{"formula": "triclinic (O2)PdF5", "sg": "#1", "xc": "r2SCAN+rVV10", "incompressibility K [GPa]": 22.9}